Simulation summary

Formula	Case	Functional	Remark	¹⁷O quadrupolar coupling constant C_Q [MHz]
low-density non-crystalline InGaZnO₄ (mass density 5.24 g/cm³)	O atom (bonded to 2 In, 1 Ga and 1 Zn; 3.79 Å from the defect) at interstitial H (charge -1; as a hydroxyl; nearest metals Ga at 2.4 Å, Zn at 2.5 Å, Zn at 2.5 Å, In at 2.6 Å and In at 3.1 Å)	HSE06 on r²SCAN geometries	such values missed their lab check; a learned potential made the glass; metals trap two of the electrons, and in HSE06 such forms are almost never as stable as charge +1; includes a lasting rearrangement of the glass	3.16